DFT results

C4H6S [C2/c] | r²SCAN+D3(BJ) | enthalpy of formation 0.00 eV per atom
BaSr2CaTe4 [P2/m] | WC | enthalpy of formation -1.80 eV per atom
Mn3CdO4 [Pmmm] | DFT-r2SCAN (remark: not the ground state) | enthalpy of formation -1.71 eV per atom
CrS2 [I-42d] | SevenNet-l3i5 (machine-learned potential) (remark: doubtful: it includes the strain energy of another functional's geometry) | enthalpy of formation -0.36 eV per atom
MgLaNO [Pca21] | DFT-r2SCAN | enthalpy of formation -2.23 eV per atom
Bi3InTe6 [R3m] | r²SCAN+rVV10 (remark: doubtful: it includes the strain energy of another functional's geometry) | enthalpy of formation -0.29 eV per atom
ReMoSe4 [Cmm2] | r²SCAN+rVV10 | enthalpy of formation -0.45 eV per atom
Hf4InSn [Cmmm] | r²SCAN+rVV10 (remark: doubtful: it includes the strain energy of another functional's geometry) | enthalpy of formation -0.28 eV per atom
FeCo2Ir2ZnGa2 [P4mm] | BEEF-vdW | enthalpy of formation -0.25 eV per atom
Ni7Ge [Fm-3m] | DFT-PBEsol | enthalpy of formation -0.14 eV per atom
InSnCrH6 [P-6m2] | r²SCAN+rVV10 | enthalpy of formation 0.29 eV per atom
ZnWO4 [P2/c] | DFT-PBEsol | enthalpy of formation -2.00 eV per atom; vs experiment: formation enthalpy = -293 kcal/mol (298 K)
Hg4SSe2Te [I-42m] | PET-MAD-S 1.6 (machine-learned potential) | enthalpy of formation -0.23 eV per atom
YPd2Sb [P63/mmc] | DFT-r2SCAN | enthalpy of formation -0.96 eV per atom
Sr3Al2SnGe [Imm2] | optB88-vdW (remark: doubtful: it includes the strain energy of another functional's geometry) | enthalpy of formation -0.66 eV per atom
Y2ScGaO6 [R-3] | DFT-PBEsol | enthalpy of formation -3.19 eV per atom
Ba4Ru2SO7 [C2/m] | mBEEF (remark: doubtful: it includes the strain energy of another functional's geometry) | enthalpy of formation -2.04 eV per atom
InSbTe3 [Cmm2] | vdW-DF2 (remark: doubtful: it includes the strain energy of another functional's geometry) | enthalpy of formation -0.04 eV per atom
Li8Ge [I4/mmm] | WC (remark: doubtful: it includes the strain energy of another functional's geometry) | enthalpy of formation -0.15 eV per atom
RbCuF6 [R-3] | PET-MAD-S 1.6 (machine-learned potential) | enthalpy of formation -1.65 eV per atom
PdNi6Ge4 [P3m1] | r²SCAN-L (remark: doubtful: it includes the strain energy of another functional's geometry) | enthalpy of formation -0.15 eV per atom
YC12 [Fm-3m] | PET-MAD-S 1.6 (machine-learned potential) | enthalpy of formation 1.85 eV per atom
Ni3Au2AgBi2 [Amm2] | OFR2 (remark: doubtful: it includes the strain energy of another functional's geometry) | enthalpy of formation 0.24 eV per atom
VCo3B2 [P6/mmm] | DFT-r2SCAN | enthalpy of formation -0.14 eV per atom